Calculations on hydrogen incorporated on the phosphorus sublattice in cubic BP with DD-RSH-CAM yield a nearest-neighbor H-B distance (charge state -1) of 1.19 Å and a H displacement from the ideal lattice site, charge state -1 of 0.84 Å.